DFT results

Calculations on Cu9Mg2Ba (space group #166) with r²SCAN yield a D_calc of 6.89 g/cm3, a decomposition energy (negative if stable) of 44 meV per atom, an energy of cohesion of 3.40 eV atom⁻¹ and an electronic DOS g(E_F) of 0.37 per eV per atom.

Calculations on Y5Si3N9 (space group #64) with r²SCAN yield a D_calc of 5.06 g/cm3, a decomposition energy (negative if stable) of 75 meV per atom and an energy of cohesion of 6.20 eV atom⁻¹.

With r²SCAN, we obtain for Mg2RhTe3 (space group P63/mmc) a D_calc of 6.08 g/cm3, a decomposition energy (negative if stable) of 172 meV per atom, an energy of cohesion of 3.28 eV atom⁻¹ and an electronic DOS g(E_F) of 0.32 per eV per atom.

Calculations on Ti5ON3 (space group #166) with r²SCAN yield a D_calc of 5.24 g/cm3, a decomposition energy (negative if stable) of 98 meV per atom, an energy of cohesion of 6.41 eV atom⁻¹ and an electronic DOS g(E_F) of 0.63 per eV per atom.

With r2SCAN+rVV10, we obtain for ScGdRb2O4 (space group #58) a D_calc of 5.70 g/cm3, a decomposition energy (negative if stable) of 27 meV per atom and an energy of cohesion of 5.64 eV atom⁻¹.

Calculations on Ti6TaPd9 (space group P4/nmm) with r²SCAN yield a D_calc of 9.49 g/cm3, a decomposition energy (negative if stable) of 8 meV per atom, an energy of cohesion of 5.13 eV atom⁻¹ and an electronic DOS g(E_F) of 0.68 per eV per atom.

With r2SCAN+rVV10, we obtain for AlLaGeTe (space group #164) a D_calc of 5.22 g/cm3, a decomposition energy (negative if stable) of 156 meV per atom, an energy of cohesion of 4.49 eV atom⁻¹ and an electronic DOS g(E_F) of 0.16 per eV per atom.

With r2SCAN+rVV10, we obtain for NbCrInO7 (space group #148) a D_calc of 4.63 g/cm3, a decomposition energy (negative if stable) of 87 meV per atom and an energy of cohesion of 5.44 eV atom⁻¹.